Simulation summary

| compound | space group | method | remark | energy of mixing from Ag3InTiSe4 and Cu3InTiSe4 in the P-43m structure [meV/atom] |
|---|---|---|---|---|
| Cu2AgInTiSe4 | P-42m, no. 111 | LDA | doubtful: the cell and its end members may not have kept one structure | -22.74 |